Relaxed structures from a DFT study of interstitial C near the interface of SiO2 on the polar faces of 4H-SiC (model 3)

They can include metastable forms and reference structures, such as a clean host or a free molecule. Learned potentials proposed many of the starting structures, and made any amorphous part.

A periodic cell (C92H8O62Si119, charge +1, net moment 1 μB), relaxed in HSE06:
281
Lattice="11.0972 0 0 -0.4268 11.089 0 -0.2774 0.1456 26.3739" pbc="T T T"
C 4.099 4.482 0.615
C 3.272 7.471 0.579
C 8.014 0.789 0.686
C 5.018 1.525 0.727
C 7.117 3.762 0.687
C 5.505 9.639 0.694
C 11.082 0.059 0.781
C 1.918 2.196 0.761
C 10.107 3.018 0.75
C 1.138 5.223 0.751
C 9.282 5.97 0.792
C 6.296 6.702 0.766
C 0.318 8.185 0.773
C 8.499 8.971 0.81
C 2.473 10.443 0.803
Si 9.72 1.288 1.324
Si 6.728 2.036 1.334
Si 3.7 2.755 1.255
Si 8.825 4.252 1.337
Si 5.83 4.976 1.314
Si 2.852 5.73 1.278
Si 5.005 7.931 1.315
Si 2.02 8.643 1.333
Si 4.252 10.892 1.345
Si 0.696 3.517 1.37
Si -0.122 6.457 1.371
Si 8.011 7.198 1.355
Si 10.197 9.428 1.424
Si 7.174 10.179 1.381
Si 1.597 0.55 1.607
C 9.715 1.28 3.219
C 6.72 2.024 3.212
C 3.705 2.76 3.169
C 0.732 3.504 3.243
C 8.841 4.243 3.223
C 5.844 4.979 3.198
C 2.873 5.732 3.179
C -0.108 6.467 3.247
C 8.004 7.217 3.233
C 4.999 7.939 3.201
C 2.036 8.685 3.217
C 7.161 10.162 3.246
C 4.175 10.892 3.222
C 10.166 9.428 3.285
C 1.61 0.538 3.388
Si 5.425 3.257 3.83
Si 2.446 4.006 3.84
Si 7.561 5.477 3.847
Si 4.573 6.214 3.84
Si 6.307 0.302 3.871
Si 3.338 1.051 3.894
Si 0.303 1.796 3.913
Si 8.427 2.52 3.857
Si 10.55 4.744 3.872
Si 1.602 6.952 3.861
Si 9.712 7.695 3.887
Si 6.713 8.431 3.858
Si 3.738 9.167 3.866
Si 0.759 9.885 3.942
Si 8.869 10.652 3.888
C 6.297 0.295 5.749
C 8.43 2.515 5.742
C 5.432 3.255 5.72
C 2.453 4.003 5.732
C 7.567 5.477 5.735
C 4.578 6.217 5.727
C 1.604 6.959 5.749
C 6.712 8.429 5.743
C 3.319 1.045 5.769
C 0.316 1.785 5.782
C 10.564 4.743 5.755
C 9.71 7.697 5.767
C 3.729 9.173 5.751
C 0.755 9.902 5.808
C 8.862 10.647 5.767
Si 1.604 0.552 6.41
Si 9.706 1.285 6.39
Si 6.715 2.025 6.359
Si 3.732 2.775 6.374
Si 0.75 3.516 6.389
Si 8.855 4.247 6.365
Si 5.856 4.984 6.354
Si 2.878 5.725 6.376
Si -0.102 6.469 6.39
Si 7.998 7.201 6.373
Si 5.005 7.935 6.375
Si 2.033 8.671 6.413
Si 10.137 9.415 6.416
Si 7.15 10.147 6.38
Si 4.164 10.893 6.387
C 6.713 2.019 8.232
C 3.725 2.772 8.247
C 8.864 4.25 8.237
C 5.854 4.986 8.232
C 8.007 7.203 8.248
C 1.597 0.553 8.294
C 9.71 1.28 8.256
C 0.754 3.513 8.27
C 2.873 5.726 8.26
C -0.096 6.477 8.273
C 5.001 7.934 8.255
C 2.027 8.675 8.293
C 10.139 9.42 8.299
C 7.15 10.139 8.257
C 4.154 10.891 8.26
Si 7.148 3.754 8.836
Si 10.982 0.057 8.933
Si 8.001 0.782 8.863
Si 4.995 1.536 8.872
Si 2.033 2.283 8.921
Si 10.139 3.004 8.876
Si 4.143 4.49 8.888
Si 1.173 5.24 8.913
Si 9.293 5.981 8.881
Si 6.3 6.713 8.867
Si 3.298 7.439 8.923
Si 0.323 8.196 8.948
Si 8.437 8.915 8.922
Si 5.437 9.657 8.885
Si 2.45 10.402 8.918
C 7.995 0.769 10.728
C 4.984 1.535 10.749
C 10.14 2.992 10.748
C 7.153 3.755 10.692
C 6.309 6.716 10.738
C 10.974 0.066 10.836
C 2.036 2.29 10.822
C 4.134 4.49 10.774
C 1.167 5.243 10.806
C 9.311 5.985 10.759
C 3.289 7.434 10.826
C 8.448 8.904 10.828
C 5.433 9.65 10.763
C 2.445 10.407 10.805
C 0.328 8.211 10.861
Si 6.713 2.022 11.275
Si 8.872 4.248 11.304
Si 5.864 4.986 11.299
Si 1.597 0.561 11.436
Si 9.657 1.294 11.425
Si 0.73 3.518 11.408
Si 8.015 7.158 11.432
Si 5.014 7.918 11.386
Si 7.146 10.137 11.381
Si 4.162 10.892 11.387
Si 3.752 2.78 11.467
Si 2.862 5.703 11.474
Si -0.095 6.48 11.461
Si 2.041 8.698 11.491
Si 10.141 9.439 11.513
C 6.707 1.999 13.08
C 8.9 4.259 13.121
C 5.847 4.991 13.11
C 7.132 10.111 13.25
C 1.597 0.595 13.314
C 9.601 1.307 13.345
C 0.7 3.525 13.284
C 5.019 7.883 13.255
C 4.181 10.886 13.265
C 3.787 2.786 13.44
C 2.855 5.681 13.428
C -0.07 6.494 13.376
C 8.019 7.108 13.353
C 2.073 8.728 13.422
C 10.146 9.466 13.467
Si 6.315 0.335 13.758
Si 0.23 1.802 13.833
Si 8.272 2.66 13.845
Si 6.732 8.353 13.831
Si 3.352 1.028 13.911
Si 5.641 3.305 13.875
Si 10.504 4.766 13.881
Si 7.527 5.267 13.866
Si 4.624 6.141 13.855
Si 2.38 3.918 14.031
Si 1.642 7.003 14.031
Si 9.705 7.688 14.005
Si 3.849 9.164 13.955
Si 8.768 10.666 13.987
Si 0.798 10 14.06
C 7.154 3.734 15.086
O 6.436 0.552 15.371
O 0.082 1.877 15.443
O 3.412 0.842 15.531
O 10.198 4.838 15.511
O 4.847 5.931 15.464
H 9.686 7.66 15.486
O 6.7 8.25 15.454
O 4.224 9.141 15.582
O 8.447 10.679 15.618
O 2.042 3.64 15.66
O 1.762 7.206 15.667
O 1 10.253 15.703
H 7.157 3.728 16.171
Si 7.097 11.095 16.432
Si 1.007 2.656 16.507
Si 5.545 8.739 16.476
Si 2.383 0.174 16.584
Si 10.508 4.89 17.094
Si 4.699 6.043 17.059
Si 1.855 6.764 17.221
O 1.695 1.456 17.323
O 6.293 9.944 17.26
O 7.884 1.2 17.439
O 0.004 3.44 17.502
O 0.575 5.888 17.492
O 3.166 5.879 17.475
O 5.207 7.527 17.488
O 5.492 4.859 17.795
O 2.696 10.535 17.808
O 9.323 5.487 18.03
O 1.824 7.848 18.422
Si 7.579 1.654 18.931
O 7.018 3.163 19
Si 5.716 4.098 19.198
Si 9.618 6.275 19.44
O 10.51 7.644 19.435
Si 2.568 10.53 19.418
O 4.457 3.179 19.636
O 6.517 0.668 19.67
O 8.98 1.577 19.744
Si 0.91 8.213 19.718
O 1.153 9.822 19.846
O 3.819 9.616 19.914
O 8.169 6.7 19.988
O 3.059 0.934 20.061
O 5.996 5.21 20.335
O 10.386 5.188 20.383
O 5.863 7.864 20.493
Si 3.843 2.173 20.754
Si 6.77 6.558 20.764
Si 4.767 8.928 21.022
O 1.36 7.616 21.175
Si 6.269 0.587 21.277
Si 9.041 1.658 21.342
O 5.028 1.537 21.661
O 5.574 10.149 21.74
O 2.919 3.031 21.761
O 9.437 3.135 21.796
Si 10.341 4.463 21.817
O 10.103 0.614 21.97
O 7.604 1.206 21.963
O 3.814 8.119 22.041
O 2.792 5.681 22.105
O 7.117 6.408 22.346
Si 2.475 7.26 22.286
O 0.686 4.127 22.434
Si 2.284 4.234 22.616
O 9.603 5.458 22.831
O 8.734 9.599 23.255
Si 8.224 5.981 23.424
Si 9.447 11.033 23.4
O 2.05 7.566 23.869
O -0.183 11.042 24.118
O 2.67 4.157 24.21
O 8.695 7.251 24.295
Si 8.087 8.705 24.437
O 9.028 0.791 24.483
O 7.643 4.966 24.511
O 5.223 3.987 24.649
O 6.49 8.604 24.573
O 7.204 2.438 24.676
O 4.028 9.005 24.706
O 5.963 11.091 24.693
O 4.108 6.32 24.763
O 2.649 11.104 24.813
Si 3.215 7.644 25.041
Si 3.89 4.748 25.114
Si 7.588 0.987 25.205
Si 6.727 3.858 25.208
Si 5.411 9.651 25.213
Si 0.543 0.552 25.563
O 1.254 2.038 25.737
O 8.58 9.399 25.807
C 2.013 10.887 25.784
H 4.769 1.64 26.004
H 9.853 3.194 26.027
H 0.807 5.349 26.027
H 6.041 6.844 26.047
H 9.028 6.128 26.077
H -0.001 8.324 26.05

A periodic cell (C92H8O62Si119), relaxed in HSE06:
281
Lattice="11.0972 0 0 -0.4268 11.089 0 -0.2774 0.1456 26.3739" pbc="T T T"
C 4.102 4.476 0.622
C 3.278 7.462 0.586
C 0.008 0.06 0.748
C 8.023 0.788 0.683
C 5.031 1.524 0.747
C 7.122 3.761 0.694
C 5.51 9.639 0.695
C 1.918 2.196 0.752
C 10.114 3.017 0.758
C 1.144 5.217 0.76
C 9.291 5.969 0.796
C 6.305 6.7 0.769
C 0.335 8.182 0.782
C 8.512 8.972 0.815
C 2.494 10.422 0.849
Si 3.698 2.74 1.25
Si 9.751 1.271 1.3
Si 6.733 2.028 1.335
Si 8.835 4.247 1.335
Si 5.833 4.974 1.312
Si 2.857 5.728 1.279
Si 5.011 7.933 1.307
Si 2.039 8.666 1.339
Si 4.234 10.88 1.344
Si 0.707 3.504 1.374
Si -0.11 6.46 1.37
Si 8.021 7.201 1.352
Si 10.22 9.447 1.406
Si 7.178 10.177 1.371
Si 1.621 0.528 1.593
C 9.724 1.278 3.214
C 6.73 2.023 3.219
C 3.71 2.757 3.174
C 8.848 4.242 3.227
C 5.85 4.978 3.201
C 2.88 5.729 3.186
C 8.011 7.216 3.235
C 5.006 7.938 3.203
C 2.043 8.675 3.235
C 7.168 10.161 3.245
C 4.191 10.891 3.239
C 0.737 3.505 3.253
C -0.101 6.465 3.252
C 10.176 9.428 3.282
C 1.615 0.541 3.391
Si 5.43 3.253 3.825
Si 2.452 4.002 3.839
Si 7.568 5.476 3.843
Si 4.578 6.214 3.836
Si 6.313 0.299 3.87
Si 3.344 1.044 3.89
Si 0.311 1.791 3.907
Si 8.438 2.515 3.85
Si 10.557 4.743 3.87
Si 1.609 6.951 3.863
Si 9.721 7.699 3.879
Si 6.72 8.432 3.852
Si 3.745 9.169 3.865
Si 0.769 9.887 3.936
Si 8.879 10.651 3.877
C 8.437 2.514 5.743
C 5.438 3.254 5.723
C 2.459 4.001 5.737
C 7.572 5.476 5.736
C 4.583 6.216 5.73
C 6.718 8.428 5.744
C 6.306 0.294 5.755
C 3.325 1.044 5.773
C 0.321 1.785 5.785
C 10.568 4.743 5.759
C 1.609 6.955 5.756
C 9.716 7.697 5.768
C 3.736 9.171 5.757
C 0.761 9.901 5.81
C 8.868 10.646 5.766
Si 5.861 4.983 6.35
Si 1.609 0.551 6.404
Si 9.712 1.284 6.384
Si 6.723 2.023 6.355
Si 3.737 2.773 6.37
Si 0.754 3.514 6.385
Si 8.86 4.246 6.36
Si 2.883 5.723 6.374
Si -0.098 6.468 6.387
Si 8.004 7.201 6.367
Si 5.011 7.935 6.372
Si 2.039 8.67 6.408
Si 10.143 9.415 6.41
Si 7.157 10.146 6.375
Si 4.17 10.893 6.383
C 6.717 2.019 8.234
C 3.729 2.771 8.249
C 8.868 4.249 8.238
C 5.858 4.985 8.234
C 8.011 7.202 8.248
C 1.602 0.553 8.296
C 9.714 1.279 8.257
C 0.758 3.513 8.272
C 2.878 5.725 8.263
C -0.092 6.476 8.275
C 5.006 7.932 8.258
C 2.032 8.674 8.296
C 10.143 9.419 8.299
C 7.155 10.138 8.259
C 4.159 10.89 8.263
Si 7.152 3.753 8.833
Si 10.986 0.057 8.928
Si 8.006 0.781 8.859
Si 4.999 1.536 8.869
Si 2.036 2.282 8.917
Si 10.143 3.003 8.872
Si 4.147 4.489 8.885
Si 1.176 5.239 8.909
Si 9.297 5.98 8.877
Si 6.305 6.712 8.864
Si 3.302 7.438 8.92
Si 0.326 8.196 8.944
Si 8.441 8.914 8.918
Si 5.442 9.656 8.882
Si 2.454 10.401 8.914
C 7.997 0.768 10.728
C 4.987 1.534 10.749
C 10.143 2.992 10.748
C 7.155 3.755 10.693
C 6.312 6.715 10.739
C 10.976 0.065 10.836
C 2.039 2.289 10.822
C 4.137 4.489 10.776
C 1.17 5.243 10.807
C 9.313 5.984 10.76
C 3.292 7.433 10.827
C 8.45 8.903 10.828
C 5.436 9.649 10.763
C 2.448 10.406 10.805
C 0.331 8.211 10.861
Si 6.715 2.021 11.272
Si 8.875 4.247 11.3
Si 5.867 4.986 11.296
Si 1.599 0.56 11.432
Si 9.66 1.293 11.421
Si 0.732 3.517 11.405
Si 8.017 7.157 11.429
Si 5.017 7.918 11.383
Si 7.149 10.137 11.378
Si 4.164 10.891 11.383
Si 3.755 2.779 11.464
Si 2.865 5.703 11.471
Si -0.092 6.479 11.459
Si 2.043 8.698 11.488
Si 10.143 9.438 11.51
C 6.708 1.999 13.079
C 8.901 4.258 13.12
C 5.848 4.991 13.109
C 7.133 10.111 13.25
C 1.598 0.595 13.313
C 9.602 1.306 13.344
C 0.701 3.525 13.283
C 5.021 7.883 13.254
C 4.182 10.886 13.263
C 3.789 2.785 13.441
C 2.856 5.682 13.428
C -0.069 6.493 13.377
C 8.02 7.108 13.352
C 2.074 8.728 13.421
C 10.146 9.466 13.468
Si 6.316 0.334 13.755
Si 0.231 1.802 13.831
Si 8.274 2.659 13.843
Si 6.733 8.353 13.829
Si 3.353 1.027 13.909
Si 5.643 3.304 13.873
Si 10.505 4.766 13.88
Si 7.528 5.266 13.864
Si 4.625 6.141 13.852
Si 2.381 3.918 14.03
Si 1.642 7.004 14.03
Si 9.706 7.688 14.004
Si 3.85 9.164 13.952
Si 8.768 10.667 13.986
Si 0.798 10 14.056
C 7.155 3.733 15.086
O 6.432 0.55 15.369
O 0.081 1.878 15.441
O 3.41 0.838 15.531
O 10.194 4.835 15.51
O 4.845 5.934 15.462
H 9.687 7.66 15.485
O 6.701 8.249 15.453
O 4.225 9.141 15.58
O 8.445 10.685 15.619
O 2.042 3.641 15.66
O 1.758 7.212 15.667
O 0.995 10.254 15.7
H 7.157 3.727 16.17
Si 7.092 11.1 16.432
Si 1.006 2.657 16.504
Si 5.545 8.738 16.474
Si 2.379 0.172 16.582
Si 10.502 4.888 17.094
Si 4.694 6.045 17.056
Si 1.847 6.768 17.221
O 1.694 1.456 17.319
O 6.293 9.943 17.258
O 7.869 1.205 17.438
O 0.002 3.439 17.5
O 0.571 5.886 17.484
O 3.16 5.885 17.471
O 5.205 7.527 17.485
O 5.479 4.856 17.79
O 2.684 10.528 17.806
O 9.318 5.484 18.029
O 1.811 7.845 18.426
Si 7.558 1.656 18.934
O 6.994 3.165 18.996
Si 5.693 4.099 19.198
Si 9.604 6.27 19.445
O 10.497 7.639 19.433
Si 2.55 10.529 19.418
O 4.43 3.183 19.628
O 6.493 0.667 19.662
O 8.958 1.587 19.741
Si 0.897 8.209 19.727
O 1.134 9.82 19.84
O 3.802 9.618 19.913
O 3.033 0.938 20.043
O 8.149 6.696 19.978
O 5.972 5.217 20.327
O 10.37 5.185 20.386
O 5.85 7.871 20.482
Si 3.811 2.176 20.749
Si 6.751 6.563 20.762
Si 4.751 8.929 21.023
O 1.345 7.615 21.179
Si 6.243 0.593 21.274
Si 9.018 1.659 21.344
O 4.996 1.537 21.647
O 2.881 3.034 21.744
O 5.556 10.153 21.732
O 9.42 3.137 21.792
Si 10.32 4.465 21.828
O 10.065 0.6 21.948
O 7.567 1.234 21.948
O 3.799 8.107 22.026
O 2.772 5.674 22.092
O 7.094 6.412 22.339
Si 2.462 7.252 22.296
O 0.664 4.138 22.444
Si 2.265 4.232 22.623
O 9.571 5.466 22.824
O 8.758 9.592 23.254
Si 8.197 5.992 23.43
Si 9.455 11.04 23.404
O 2.042 7.546 23.873
O -0.178 11.092 24.077
O 2.667 4.152 24.205
O 8.665 7.259 24.295
O 8.99 0.78 24.45
Si 8.081 8.727 24.439
O 7.614 4.977 24.511
O 6.485 8.651 24.567
O 7.218 2.45 24.677
O 5.214 3.972 24.655
O 4.036 8.964 24.676
O 5.936 11.118 24.69
O 4.097 6.303 24.762
Si 3.212 7.633 25.05
O 2.878 11.171 25.002
Si 3.884 4.734 25.123
Si 7.577 0.989 25.202
Si 6.719 3.856 25.218
Si 5.373 9.682 25.209
Si 0.691 0.525 25.529
O 1.201 2.114 25.73
O 8.593 9.394 25.811
C 1.994 10.932 25.805
H 4.759 1.618 26.026
H 9.88 3.191 26.036
H 0.814 5.339 26.037
H 6.047 6.848 26.048
H 9.038 6.129 26.081
H 0.026 8.327 26.059

A periodic cell (C92H8O62Si119, charge -1, net moment 1 μB), relaxed in HSE06:
281
Lattice="11.0972 0 0 -0.4268 11.089 0 -0.2774 0.1456 26.3739" pbc="T T T"
C 3.277 7.444 0.592
C -0.004 0.064 0.703
C 8.024 0.796 0.697
C 10.145 3.023 0.75
C 7.139 3.771 0.716
C 4.117 4.482 0.67
C 5.469 9.662 0.73
C 2.544 10.474 0.744
C 2.035 2.268 0.797
C 1.16 5.231 0.759
C 9.303 5.985 0.788
C 6.305 6.705 0.783
C 0.34 8.204 0.751
C 8.483 8.979 0.79
C 5.058 1.572 0.85
Si 9.758 1.285 1.29
Si 3.684 2.76 1.335
Si 0.793 3.469 1.314
Si 8.867 4.255 1.327
Si 5.841 4.981 1.331
Si 2.865 5.727 1.3
Si 8.021 7.209 1.345
Si 5.009 7.942 1.306
Si 2.057 8.702 1.274
Si 1.655 0.636 1.414
Si 6.757 2.049 1.379
Si -0.091 6.473 1.353
Si 10.207 9.455 1.368
Si 7.157 10.181 1.365
Si 4.248 10.923 1.404
C 9.741 1.288 3.206
C 0.751 3.526 3.24
C 8.868 4.257 3.225
C 5.869 4.99 3.222
C 2.891 5.741 3.202
C -0.088 6.484 3.241
C 8.022 7.228 3.233
C 5.012 7.947 3.209
C 2.058 8.704 3.19
C 7.17 10.173 3.247
C 1.633 0.544 3.288
C 6.761 2.04 3.257
C 3.759 2.789 3.254
C 10.176 9.44 3.253
C 4.196 10.911 3.275
Si 2.463 4.01 3.846
Si 7.586 5.488 3.84
Si 4.591 6.224 3.841
Si 1.622 6.976 3.838
Si 6.727 8.443 3.846
Si 6.326 0.317 3.882
Si 3.335 1.066 3.878
Si 0.347 1.798 3.858
Si 8.467 2.529 3.853
Si 5.456 3.269 3.861
Si 10.583 4.752 3.853
Si 9.733 7.714 3.861
Si 3.751 9.183 3.858
Si 0.781 9.921 3.878
Si 8.887 10.664 3.858
C 2.469 4.018 5.749
C 7.588 5.488 5.74
C 4.596 6.226 5.739
C 1.621 6.975 5.744
C 6.728 8.438 5.744
C 6.317 0.306 5.768
C 3.327 1.053 5.772
C 0.34 1.791 5.76
C 8.459 2.527 5.75
C 5.463 3.268 5.755
C 10.582 4.758 5.755
C 9.728 7.71 5.758
C 3.744 9.18 5.756
C 0.771 9.916 5.778
C 8.878 10.657 5.757
Si 1.618 0.56 6.387
Si 9.734 1.293 6.368
Si 6.743 2.035 6.361
Si 3.748 2.784 6.364
Si 0.766 3.522 6.369
Si 8.878 4.259 6.355
Si 5.878 4.996 6.355
Si 2.892 5.737 6.366
Si -0.085 6.481 6.37
Si 8.018 7.213 6.358
Si 5.02 7.946 6.366
Si 2.044 8.687 6.39
Si 10.158 9.428 6.388
Si 7.17 10.157 6.369
Si 4.176 10.905 6.374
C 6.733 2.026 8.242
C 8.88 4.258 8.239
C 5.87 4.997 8.242
C 8.023 7.212 8.246
C 1.61 0.56 8.289
C 9.728 1.286 8.25
C 3.74 2.779 8.251
C 0.766 3.518 8.266
C 2.887 5.737 8.261
C -0.081 6.486 8.268
C 5.017 7.944 8.258
C 2.039 8.686 8.287
C 10.155 9.428 8.289
C 7.168 10.146 8.258
C 4.169 10.9 8.261
Si 7.164 3.762 8.831
Si 10.998 0.064 8.918
Si 8.02 0.788 8.855
Si 5.01 1.544 8.865
Si 2.046 2.289 8.907
Si 10.154 3.009 8.864
Si 4.156 4.498 8.879
Si 1.185 5.246 8.898
Si 9.308 5.989 8.869
Si 6.316 6.723 8.86
Si 3.31 7.449 8.91
Si 0.336 8.205 8.932
Si 8.454 8.923 8.909
Si 5.452 9.666 8.875
Si 2.463 10.411 8.905
C 8.008 0.773 10.728
C 10.151 2.996 10.745
C 7.164 3.761 10.694
C 6.321 6.723 10.738
C -0.111 0.07 10.833
C 4.996 1.54 10.75
C 2.047 2.295 10.819
C 4.145 4.496 10.774
C 1.177 5.248 10.801
C 9.323 5.99 10.756
C 3.3 7.441 10.822
C 8.46 8.91 10.825
C 5.446 9.657 10.763
C 2.457 10.413 10.803
C 0.339 8.216 10.857
Si 6.725 2.026 11.269
Si 8.883 4.252 11.293
Si 5.876 4.992 11.29
Si 1.609 0.566 11.425
Si 9.67 1.298 11.416
Si 0.74 3.522 11.398
Si 8.027 7.164 11.421
Si 5.025 7.925 11.376
Si 7.158 10.143 11.374
Si 4.173 10.897 11.38
Si 3.762 2.784 11.458
Si 2.871 5.71 11.461
Si -0.085 6.484 11.451
Si 2.052 8.704 11.48
Si 10.151 9.444 11.502
C 6.716 2.001 13.079
C 8.907 4.261 13.114
C 5.855 4.994 13.105
C 5.027 7.886 13.25
C 1.606 0.598 13.309
C 9.61 1.309 13.343
C 0.708 3.528 13.28
C 8.028 7.111 13.347
C 7.14 10.114 13.251
C 4.191 10.888 13.266
C 3.796 2.787 13.444
C 2.86 5.686 13.422
C -0.064 6.495 13.374
C 2.081 8.732 13.417
C 10.152 9.469 13.463
Si 6.324 0.338 13.759
Si 0.239 1.805 13.825
Si 8.282 2.663 13.839
Si 4.628 6.143 13.843
Si 6.74 8.353 13.824
Si 3.36 1.026 13.911
Si 5.65 3.308 13.87
Si 10.509 4.767 13.875
Si 7.536 5.27 13.858
Si 3.857 9.165 13.949
Si 2.388 3.922 14.024
Si 1.646 7.008 14.024
Si 9.712 7.691 13.998
Si 0.801 10.002 14.048
Si 8.775 10.67 13.987
C 7.163 3.738 15.083
O 6.444 0.554 15.376
O 0.093 1.877 15.437
O 6.709 8.236 15.448
O 3.413 0.822 15.534
O 10.187 4.822 15.506
O 4.835 5.928 15.453
H 9.692 7.662 15.48
O 4.232 9.129 15.581
O 8.45 10.687 15.622
O 2.051 3.644 15.657
O 1.755 7.218 15.662
O 0.985 10.254 15.694
H 7.164 3.731 16.167
Si 7.098 11.093 16.441
Si 1.016 2.657 16.499
Si 5.552 8.718 16.47
Si 2.372 0.163 16.582
Si 4.681 6.025 17.047
Si 10.493 4.872 17.091
Si 1.83 6.766 17.215
O 1.703 1.458 17.316
O 6.296 9.926 17.253
O 7.874 1.176 17.475
O 0.01 3.431 17.497
O 0.553 5.882 17.462
O 3.146 5.888 17.466
O 5.217 7.5 17.478
O 5.435 4.803 17.761
O 2.641 10.499 17.813
O 9.308 5.439 18.039
O 1.778 7.827 18.43
Si 7.538 1.629 18.969
O 6.939 3.127 19.002
Si 5.634 4.061 19.183
Si 2.504 10.486 19.427
Si 9.558 6.22 19.467
O 10.468 7.578 19.451
O 4.367 3.152 19.621
O 6.476 0.629 19.683
Si 0.866 8.157 19.743
O 8.929 1.593 19.792
O 3.754 9.574 19.912
O 1.092 9.772 19.857
O 2.987 0.896 20.049
O 8.091 6.665 19.951
O 5.899 5.205 20.283
O 10.28 5.129 20.43
O 5.807 7.858 20.475
Si 6.692 6.536 20.739
Si 3.755 2.144 20.751
Si 4.698 8.897 21.037
O 1.323 7.537 21.176
Si 6.201 0.569 21.295
Si 8.994 1.607 21.403
O 4.955 1.526 21.64
O 2.804 2.978 21.744
O 5.475 10.136 21.745
O 9.44 3.062 21.883
Si 10.267 4.44 21.895
O 9.986 0.465 21.967
O 7.518 1.218 21.971
O 3.751 8.058 22.027
O 2.782 5.602 22.076
O 7.02 6.346 22.305
Si 2.434 7.171 22.305
O 0.63 4.167 22.489
Si 2.237 4.189 22.651
O 9.495 5.454 22.865
O 8.232 9.562 23.149
Si 8.101 5.984 23.439
Si 9.22 10.809 23.36
O 1.986 7.402 23.874
O 2.642 4.079 24.224
O -0.544 10.405 24.152
O 8.464 7.288 24.286
O 8.975 0.752 24.415
O 7.518 4.973 24.512
Si 7.759 8.712 24.451
O 7.255 2.45 24.7
O 5.173 3.869 24.709
O 6.194 8.628 24.673
O 3.861 8.906 24.662
O 5.99 11.092 24.672
O 4.066 6.219 24.765
O 1.897 0.219 24.968
Si 3.162 7.536 25.058
Si 7.582 0.974 25.216
Si 3.853 4.658 25.173
Si 5.104 9.818 25.229
O 3.59 11.131 25.175
Si 0.257 0.48 25.284
Si 6.692 3.824 25.252
C 2.469 10.991 25.699
O 8.421 9.397 25.759
H 9.898 3.18 26.025
H 0.855 5.369 26.034
H 0.006 8.348 26.027
H 4.786 1.714 26.133
H 9.042 6.149 26.072
H 6.03 6.852 26.063
